Calculated properties

According to GGA-PBEsol, I substituting for Se in Nb3MnSe6 in P6322 (1 in 24) has a substitution energy of 0.8 eV.
At the DFT-LDA level, palladium substituting for lithium (PdLi) in ilmenite lithium metaniobate (1 in 8) (remark: doubtful: it includes the strain energy of another functional's geometry) shows a substitution energy of 5.3 eV.
At the GGA-PBEsol level, copper substituting for aluminum (CuAl) in B2 ruthenium monoaluminide (1 in 16) shows a substitution energy of 2.2 eV.
According to MACE-MPA-0 (machine-learned potential), arsenic substituting for phosphorus (AsP) in GaPO₂S₂ in P1, triclinic (1 in 6) has a substitution energy of 2.3 eV.
According to GGA-PBEsol, Ta substituting for Ti (15-fold site) in Ti5Sn3 in P63/mcm (1 in 20) has a substitution energy of 0.8 eV.
At the r2SCAN meta-GGA level, cobalt substituting for silicon (CoSi) in chalcopyrite magnesium silicon arsenide (1 in 10) shows a substitution energy of 2.0 eV.
At the GGA-PBEsol level, zinc substituting for copper (ZnCu) (site 2 of 2) in CuBiO₂ in P-1, triclinic (1 in 6) (remark: doubtful: it relaxed to a cell whose proportions differ from the given one's by over 8%) shows a substitution energy of 0.2 eV.
According to HSE06 hybrid DFT, Cu substituting for Pt in VWRhPt in Pmmm (1 in 8) has a substitution energy of 1.9 eV.
According to r²SCAN+rVV10, chromium substituting for zinc (CrZn) in trirutile zinc tantalate (1 in 4) has a substitution energy of -0.5 eV.
According to r2SCAN meta-GGA, tungsten substituting for tantalum (WTa) in TiTa₂Mo in Immm, orthorhombic (1 in 18) has a substitution energy of -0.1 eV.
At the PET-OMat-S+D3(BJ) (machine-learned potential) level, indium substituting for mercury (InHg) in MgHgZnSe₃ in P3m1, trigonal (1 in 4) shows a substitution energy of -0.4 eV.
At the MACE-MPA-0 (machine-learned potential) level, lithium substituting for vanadium (Li(V)) (site 1 of 3) in pentavanadium octasulfide in C2/m, monoclinic (1 in 10) shows a substitution energy of 0.1 eV.
According to HSE06 hybrid DFT, Sc substituting for Y in LaYSeS in R3m (1 in 7) has a substitution energy of 0.6 eV.
At the r2SCAN meta-GGA level, scandium substituting for copper (ScCu) in SrCu₂O₂ in I4₁/amd, tetragonal (1 in 12) shows a substitution energy of -0.9 eV.
According to PET-MAD-S 1.6 (machine-learned potential), gallium substituting for antimony (GaSb) (4-fold site) in Sr₂Ag₄BiSb₃ in C222, orthorhombic (1 in 9) has a substitution energy of 0.1 eV.
According to HSE06 hybrid DFT, selenium substituting for sulfur (SeS) (site 1 of 2) in Cs₂Ni₃S₄ in P6₃/mmc, hexagonal (1 in 16) (remark: doubtful: it includes the strain energy of another functional's geometry) has a substitution energy of 0.2 eV.